[transition-state theory on rev-vdW-DF2//r2SCAN+rVV10 (no better than guessing on published processes)] bare TiN(100) substrate compared with an amorphous Si₃N₄ substrate exposing 4.3 NH₂ and 4.3 NH sites per nm², initial uptake of RuO4 after the inhibitor acetylacetone (enol) (100 Pa; a full layer wherever it stays), under 10 Pa of precursor (remark: this method missed its lab check on sticking probabilities; first steps on ideal surfaces, not a film's selectivity; one patch of a glass that a learned potential made; the limits are for a further step that takes 1 s or no time; the slab has a lower form; this approach missed its lab check on selectivity; uptake on TiN(100) is rough): lower limit of log10 of the uptake rate on TiN(100) over that on Si₃N₄ at 150 °C = 7.6, lower limit of log10 of the uptake rate on TiN(100) over that on Si₃N₄ at 250 °C = 6.8, lower limit of log10 of the uptake rate on TiN(100) over that on Si₃N₄ at 350 °C = 5.4, upper limit of log10 of the uptake rate on TiN(100) over that on Si₃N₄ at 150 °C = 9.5, upper limit of log10 of the uptake rate on TiN(100) over that on Si₃N₄ at 250 °C = 9.0, upper limit of log10 of the uptake rate on TiN(100) over that on Si₃N₄ at 350 °C = 7.7